formula  symmetry  case  functional  remark  change of the net moment by a vacancy [μB]
Ba2PdCu  Pmmn  neutral vacant Cu site  DFT-r2SCAN  -  0.00
CdIn2Se4  I-42m  neutral vacant Se site  r²SCAN+rVV10  -  0.00
PtSc6S4  Cmcm  neutral vacant S site  DFT-r2SCAN  -  0.00
ordered Hf0.75Zr0.25O2  P1  neutral vacant O site  DFT-r2SCAN  -  0.00
Ti5CN4  R-3m  neutral vacant N site  DFT-r2SCAN  -  0.00
TbCu3Te3  R-3  neutral vacant Te site  r²SCAN+rVV10  4f moments left out  0.00
Cu2BeGeS4  I-4  neutral vacant Cu site  DFT-r2SCAN  -  0.00
tetragonal Ba2MgSi2O7  -  neutral vacant O site  DFT-r2SCAN  -  0.00
AgHgO2  C2/m  neutral vacant O site  DFT-r2SCAN  -  0.02
Pb3GeO5  P21  neutral O vacancy  r²SCAN+rVV10  -  0.00
Nb5C4  I4/m  neutral C vacancy  DFT-r2SCAN  -  0.00
La2Ir2O7  Fd-3m  neutral vacant O site  DFT-PBEsol  -  0.00
PrRh2Zn4  P42/mnm  neutral vacant Zn site  DFT-r2SCAN  4f moments left out  0.00
rutile-type RuO2  -  neutral vacant O site  DFT-r2SCAN  -  0.77
cubic HfV2O7  Pa-3  neutral vacant O site  r²SCAN+U  -  2
RuNbO4  I41md  neutral vacant O site  DFT-r2SCAN  -  0.01
V2SiO5  Fddd  neutral vacant vanadium site  DFT-r2SCAN  -  0.97
BiMg2O2(PO4)  Cmcm  neutral vacant O site  DFT-r2SCAN  -  0.00
PbSb2Te4  R-3m  neutral Te vacancy  r²SCAN+rVV10  -  0.00
YFe2Ga  Pmma  neutral vacant Y site  DFT-r2SCAN  -  0.77
walstromite (BaCa2Si3O9)  -  neutral vacant O site  DFT-r2SCAN  -  0.00
FePdSb6  C2/m  neutral Fe vacancy  DFT-r2SCAN  -  0.00
PbSc2S4  Pnma  neutral vacant S site  DFT-r2SCAN  -  0.00
GdMoO5  P21/c  neutral Mo vacancy  DFT-r2SCAN  -  2
sulvanite-type Cu3VTe4  P-43m  neutral Cu vacancy  r²SCAN+rVV10  -  0.00
ZnMn2WO6  R3  neutral vacant O site  DFT-r2SCAN  -  0.00
NbNiGe  Pnma  neutral vacant Nb site  DFT-PBEsol  -  0.00
Li2CaGeSe4  I-42m  neutral Se vacancy  DFT-r2SCAN  -  0.00
BiTa3O9  P21/m  neutral vacant O site  DFT-r2SCAN  -  0.00
YZr5N6  C2/m  neutral vacant N site  DFT-r2SCAN  -  0.00
LaCuW2O8  P-1  neutral vacant O site  DFT-r2SCAN  -  0.00
Pb2SiSe4  P21/c  neutral vacant Se site  DFT-r2SCAN  -  0.00